First-principles data

Al5Ge (Cmmm), neutral antisite Ge on the Al sublattice (Ge_Al) (site 1 of 3), cell size N_atoms = 36; EV93; near-Fermi-level density of states (DOS, window half-width ≈ 0.4 eV) 0.396 states/eV per atom